Computed values

crystal; space group; functional; result
tetragonal Na2ClBr; P-4m2, no. 115; HSE06; "lattice parameter along the a axis 4.536 angstrom; lattice parameter c 6.359 angstrom; D_calc 2.048 g/cm³; average nearest-neighbour interatomic distance 2.740 angstrom; average bond length from Na to its 4 closest atoms 2.771 angstrom"
orthorhombic Zn2TaN3; Cmc2_1, no. 36; r²SCAN+D3(BJ)-ATM; total (electronic + ionic) dielectric constant 12.0